Calculated properties

When Sr6Te3SeS2 (C2/m) is calculated with r²SCAN+rVV10, the rms displacement at 298 K (Sr, a) is 0.102 Å, the rms displacement at 298 K (Sr, b) is 0.102 Å, the rms displacement at 298 K (Sr, c) is 0.102 Å, the rms displacement at 298 K (Te, a) is 0.100 Å, the rms displacement at 298 K (Te, b) is 0.100 Å and the rms displacement at 298 K (Te, c) is 0.098 Å.

We ran r2SCAN meta-GGA on wulfenite (PbMoO4) and found that its rms displacement at 298 K (Pb, c) is 0.113 Å, its rms displacement at 298 K (Pb, perpendicular to c) is 0.110 Å, its rms displacement at 298 K (Mo, c) is 0.104 Å, its rms displacement at 298 K (Mo, perpendicular to c) is 0.087 Å, its rms displacement at 298 K (O, c) is 0.123 Å and its rms displacement at 298 K (O, perpendicular to c) is 0.119 Å.

When BaMgSn (Pnma) is calculated with r2SCAN meta-GGA, the rms displacement at 298 K (Ba, a) is 0.110 Å, the rms displacement at 298 K (Ba, b) is 0.111 Å, the rms displacement at 298 K (Ba, c) is 0.129 Å, the rms displacement at 298 K (Mg, a) is 0.127 Å, the rms displacement at 298 K (Mg, b) is 0.118 Å and the rms displacement at 298 K (Mg, c) is 0.123 Å.

We ran r²SCAN+U on Sr3Cr2TiO9 (C2) and found that its rms displacement at 298 K (Ti, a) is 0.061 Å, its rms displacement at 298 K (Ti, b) is 0.057 Å, its rms displacement at 298 K (Ti, c) is 0.059 Å, its rms displacement at 298 K (O, a) is 0.082 Å, its rms displacement at 298 K (O, b) is 0.081 Å and its rms displacement at 298 K (O, c) is 0.081 Å.

When MnPSe4 (C2/m) is calculated with r²SCAN+rVV10, the rms displacement at 298 K (Mn, a) is 0.108 Å, the rms displacement at 298 K (Mn, b) is 0.078 Å, the rms displacement at 298 K (Mn, c) is 0.075 Å, the rms displacement at 298 K (P, a) is 0.119 Å, the rms displacement at 298 K (P, b) is 0.085 Å and the rms displacement at 298 K (P, c) is 0.087 Å.

When β-CoB4O7 is calculated with r²SCAN+U, the rms displacement at 298 K (Co, a) is 0.060 Å, the rms displacement at 298 K (Co, b) is 0.069 Å, the rms displacement at 298 K (Co, c) is 0.069 Å, the rms displacement at 298 K (B, a) is 0.058 Å, the rms displacement at 298 K (B, b) is 0.058 Å and the rms displacement at 298 K (B, c) is 0.057 Å.

When monazite-type CaSO4 (P21/c) is calculated with r2SCAN meta-GGA, the rms displacement at 298 K (Ca, a) is 0.094 Å, the rms displacement at 298 K (Ca, b) is 0.090 Å, the rms displacement at 298 K (Ca, c) is 0.093 Å, the rms displacement at 298 K (S, a) is 0.075 Å, the rms displacement at 298 K (S, b) is 0.077 Å and the rms displacement at 298 K (S, c) is 0.077 Å.

We ran r2SCAN meta-GGA on CaRu2P2 (I4/mmm) and found that its rms displacement at 298 K (Ca, c) is 0.078 Å, its rms displacement at 298 K (Ca, perpendicular to c) is 0.093 Å, its rms displacement at 298 K (Ru, c) is 0.084 Å, its rms displacement at 298 K (Ru, perpendicular to c) is 0.052 Å, its rms displacement at 298 K (P, c) is 0.087 Å and its rms displacement at 298 K (P, perpendicular to c) is 0.063 Å.